Calculated properties

aluminum nitride AlN, phosphorus on the nitrogen site / HSE06 / emission bandwidth at 300 K for electron capture by a center of charge +1: 0.58 eV
amorphous In-Ga-Zn-O (In:Ga:Zn = 2:1:1), Zn atom (neighbours O at 1.89, 2.11, 2.15 and 2.15 Å; H at 1.85 Å; nearest metal Ga at 2.89 Å; 1.85 Å from the defect) at an O vacancy holding two H (charge +2; as one H on metal and a hydroxyl; the missing O was bonded to 2 In and 2 Zn; nearest metals Zn at 1.9 Å, In at 2.2 Å, In at 2.2 Å, Zn at 2.6 Å and Zn at 3.5 Å) / HSE06 ΔSCF on r2SCAN geometries (remark: not checked against measurements; a learned potential made the glass; without the cell's charged background, about 0.2 eV higher per unit of positive charge) / Zn 2p BE shift vs. mean Zn BE of the defect-free film: 0.53 eV
hydroxyl-terminated α-Al$_2$O$_3$(0001) (15.3 μ-OH/nm²), band of the rock of SiH3 bonded to O (mixed with the bend of OH bonded to two Al; the higher in wavenumber of 2 such; one mode per cell) at the reacting site after the step O-H* + SiH3(NSi2H6) → O-SiH3* + disilazane, computational cell 1.4 nm² in area / r2SCAN+rVV10 (remark: such values missed their lab check in r2SCAN+rVV10; the product may have lower forms) / harmonic vibrational wavenumber ν̃: 798 cm⁻¹ / ω$_{harm}$ (D in place of H): 642 cm⁻¹
O-deficient Al-doped monoclinic Hf$_{0.5}$Zr$_{0.5}$O$_2$ (P21/c), 6.25% of cations replaced by Al, 1.56% of O sites vacant to balance the dopant and 1.56% more vacant and uncompensated, zero stress, one Hf$_{15}$Zr$_{15}$Al$_2$O$_{62}$ special quasirandom structure (SQS) / LDA (remark: not checked against measurements) / theoretical bandgap (counting any defect levels): 0.90 eV
rutile TiO$_2$/HfO$_2$ (110) superlattice, alternating 1 and 1 cation layers, stress-free, space group Pm, axes of the ideal rutile cell with a ≤ b / r2SCAN+rVV10 (remark: not checked against measurements; the cell is polar, so this may be a frozen ferroelectric's response; undoped rutile TiO2 comes out much too soft) / P$_{ionic}$ from formal oxidation states: 18.4 μC cm⁻²
Gd,Ta-codoped polar orthorhombic Hf$_{0.5}$Zr$_{0.5}$O$_2$ (Pca2₁) with 6.25% Gd and 6.25% Ta on the cation sites, zero stress, one Hf$_{14}$Zr$_{14}$Gd$_2$Ta$_2$O$_{64}$ special quasirandom structure (SQS) / LDA (remark: not checked against measurements) / unit-cell edge length a: 5.206 Å / b-axis length: 5.013 Å / c-axis length: 5.029 Å
the aqueous cleavage of the Si-N bond of Si(NH2)F2-N(SiH3)2 (a cluster model of silicon nitride) by HF, 3 further explicit waters, etchant at 1 mol/L, an alternative to the lowest path found, associative path / ωB97M-V/C-PCM//B3LYP-D4 (remark: this method missed its lab check; ωB97M-V's Si-N barriers are far below those from measured etch rates) / ΔG‡ at 25 °C (maximum rise in G from the reactants or any prior minimum): 39.2 kJ/mol
monoclinic Ga$_2$O$_3$, zinc on the gallium site, charge 0, spin 1/2, on the Ga site with 4 O at a mean 1.84 Å, about Cs symmetry, nucleus: Ga with 6 O at 1.88 to 2.10 Å, 4.35 Å from the atom with the most spin, mean of 2 alike / r2SCAN on HSE06 geometries / integrated spin magnetization in the atom's Voronoi volume: 0.000 electrons